Simulation summary

| Crystal | Space group | Method | Theoretical band gap [eV] |
|---|---|---|---|
| Eu<sub>4</sub>H<sub>3</sub>Cl<sub>5</sub> | P-42m | r2SCAN | 0.82 |
| lithium metatitanate (Li<sub>2</sub>TiO<sub>3</sub>) | Immm | DD-r2SCANH | 4.32 |